DFT results

MgRhSn2 (space group #63)
functional: r²SCAN
average Bader volume per Mg atom: 7.2 Å³
average Bader volume per Rh atom: 25.3 Å³
average Bader volume per Sn atom: 24.4 Å³

SrLu2F8 (space group C2/m)
functional: r²SCAN
average Bader volume per Sr atom: 16.3 Å³
average Bader volume per Lu atom: 11.1 Å³
average Bader volume per F atom: 12.7 Å³

carbon (space group #71)
functional: r2SCAN+rVV10
average Bader volume per C atom: 9.6 Å³

TlAcCl4 (space group #62)
functional: r2SCAN+rVV10
average Bader volume per Tl atom: 30.6 Å³
average Bader volume per Ac atom: 22.8 Å³
average Bader volume per Cl atom: 29.0 Å³

ErRuGa3 (space group #221)
functional: r²SCAN
average Bader volume per Er atom: 15.0 Å³
average Bader volume per Ru atom: 19.6 Å³
average Bader volume per Ga atom: 16.8 Å³

Cs3Tl3VI8 (space group R-3m)
functional: r2SCAN+U+rVV10
average Bader volume per Cs atom: 40.3 Å³
average Bader volume per Tl atom: 35.1 Å³
average Bader volume per V atom: 14.3 Å³
average Bader volume per I atom: 52.1 Å³

Sr3LaV3O12 (space group Cm)
functional: r²SCAN
average Bader volume per Sr atom: 16.4 Å³
average Bader volume per La atom: 18.8 Å³
average Bader volume per V atom: 7.2 Å³
average Bader volume per O atom: 15.0 Å³

Y2Sc (space group #12)
functional: r²SCAN
average Bader volume per Y atom: 29.9 Å³
average Bader volume per Sc atom: 27.9 Å³

LaNi3Pt2 (space group P6/mmm)
functional: r²SCAN
average Bader volume per La atom: 19.6 Å³
average Bader volume per Ni atom: 13.3 Å³
average Bader volume per Pt atom: 18.8 Å³

MnAgZn2 (space group #123)
functional: r²SCAN
average Bader volume per Mn atom: 13.5 Å³
average Bader volume per Ag atom: 17.4 Å³
average Bader volume per Zn atom: 14.5 Å³

Sr3Au4Sn4 (space group #71)
functional: r²SCAN
average Bader volume per Sr atom: 20.1 Å³
average Bader volume per Au atom: 30.8 Å³
average Bader volume per Sn atom: 27.9 Å³

ErReB4 (space group #55)
functional: r²SCAN
average Bader volume per Er atom: 12.9 Å³
average Bader volume per Re atom: 14.4 Å³
average Bader volume per B atom: 8.4 Å³

MnNiRuZn (space group #99)
functional: r²SCAN
average Bader volume per Mn atom: 10.2 Å³
average Bader volume per Ni atom: 12.7 Å³
average Bader volume per Ru atom: 16.3 Å³
average Bader volume per Zn atom: 11.3 Å³

Ba2CdSi2O7 (space group #113)
functional: r²SCAN
average Bader volume per Ba atom: 25.0 Å³
average Bader volume per Cd atom: 17.8 Å³
average Bader volume per Si atom: 2.9 Å³
average Bader volume per O atom: 17.1 Å³

AgBi2SbTe4 (space group #10)
functional: r2SCAN+rVV10
average Bader volume per Ag atom: 22.0 Å³
average Bader volume per Bi atom: 28.7 Å³
average Bader volume per Sb atom: 27.4 Å³
average Bader volume per Te atom: 34.2 Å³

Zr3Ni2Cu4 (space group #189)
functional: r²SCAN
average Bader volume per Zr atom: 13.9 Å³
average Bader volume per Ni atom: 16.6 Å³
average Bader volume per Cu atom: 14.9 Å³

Sr3Rh4Ge4 (space group #71)
functional: r²SCAN
average Bader volume per Sr atom: 18.2 Å³
average Bader volume per Rh atom: 23.2 Å³
average Bader volume per Ge atom: 20.8 Å³

calcium monosilicide (space group #63)
functional: r²SCAN
average Bader volume per Ca atom: 15.1 Å³
average Bader volume per Si atom: 32.4 Å³

Sc3IrPd2Sn3 (space group #189)
functional: r²SCAN
average Bader volume per Sc atom: 11.5 Å³
average Bader volume per Ir atom: 23.1 Å³
average Bader volume per Pd atom: 24.9 Å³
average Bader volume per Sn atom: 22.2 Å³

K2CoSiO4 (space group #29)
functional: r2SCAN+U
average Bader volume per K atom: 18.3 Å³
average Bader volume per Co atom: 11.4 Å³
average Bader volume per Si atom: 2.8 Å³
average Bader volume per O atom: 16.2 Å³

Na4HgTl3 (space group #115)
functional: r²SCAN
average Bader volume per Na atom: 10.8 Å³
average Bader volume per Hg atom: 39.2 Å³
average Bader volume per Tl atom: 40.5 Å³

Sr2MgRh4Bi3 (space group #115)
functional: r²SCAN
average Bader volume per Sr atom: 19.3 Å³
average Bader volume per Mg atom: 7.0 Å³
average Bader volume per Rh atom: 25.6 Å³
average Bader volume per Bi atom: 27.2 Å³

BaMg2Cl6 (space group #162)
functional: r2SCAN+rVV10
average Bader volume per Ba atom: 27.9 Å³
average Bader volume per Mg atom: 5.5 Å³
average Bader volume per Cl atom: 33.3 Å³

RhPd2Pt8 (space group #12)
functional: r²SCAN
average Bader volume per Rh atom: 13.3 Å³
average Bader volume per Pd atom: 13.8 Å³
average Bader volume per Pt atom: 15.7 Å³

AlSnSbO6 (space group P-31c)
functional: r²SCAN
average Bader volume per Al atom: 3.1 Å³
average Bader volume per Sn atom: 10.0 Å³
average Bader volume per Sb atom: 8.7 Å³
average Bader volume per O atom: 12.3 Å³

La2Pd4Ga3 (space group Cmce)
functional: r²SCAN
average Bader volume per La atom: 21.2 Å³
average Bader volume per Pd atom: 20.7 Å³
average Bader volume per Ga atom: 15.9 Å³

C8H16Au2N8Ni (space group #12)
functional: r2SCAN+rVV10
average Bader volume per Ni atom: 9.1 Å³
average Bader volume per Au atom: 26.2 Å³
average Bader volume per C atom: 9.8 Å³
average Bader volume per N atom: 16.5 Å³
average Bader volume per H atom: 5.2 Å³

ZrSe2IBr (space group #2)
functional: r2SCAN+rVV10
average Bader volume per Zr atom: 13.4 Å³
average Bader volume per Se atom: 29.8 Å³
average Bader volume per I atom: 43.2 Å³
average Bader volume per Br atom: 33.2 Å³

Ba2ZnSbN (space group #11)
functional: r2SCAN+rVV10
average Bader volume per Ba atom: 28.5 Å³
average Bader volume per Zn atom: 18.3 Å³
average Bader volume per Sb atom: 46.6 Å³
average Bader volume per N atom: 19.4 Å³

Y2ScAgN (space group #123)
functional: r²SCAN
average Bader volume per Y atom: 16.8 Å³
average Bader volume per Sc atom: 13.5 Å³
average Bader volume per Ag atom: 39.3 Å³
average Bader volume per N atom: 15.5 Å³

Mg14NiFeO16 (space group #47)
functional: r2SCAN+U
average Bader volume per Mg atom: 4.5 Å³
average Bader volume per Ni atom: 8.6 Å³
average Bader volume per Fe atom: 8.9 Å³
average Bader volume per O atom: 13.7 Å³

Ca6Rh5O15 (space group #155)
functional: r²SCAN
average Bader volume per Ca atom: 12.0 Å³
average Bader volume per Rh atom: 11.3 Å³
average Bader volume per O atom: 12.9 Å³